Calculated properties

1. dimerized Si(100) (2×1) with a single Br chemisorbed on every dimer atom, one impact of a neutral 25 eV Cl atom, at normal incidence onto a 0 K slab, aimed 0.1 Å from the highest Si, flight line 0.77 Å from Br (2.1 Å above the top) and 0.10 Å from Si (at the top), depth below the top host atom, heights above it negative: r2SCAN molecular dynamics (remark: one trajectory, not a mean) kinetic energy of the substrate at t = 31.7 fs 11.97 eV, kinetic energy of the substrate at t = 40.2 fs 13.26 eV, kinetic energy of the substrate at t = 66.3 fs 18.48 eV, kinetic energy of the substrate at t = 96 fs 13.22 eV, kinetic energy of the substrate at t = 110.3 fs 11.20 eV, kinetic energy of the substrate at t = 139.1 fs 10.41 eV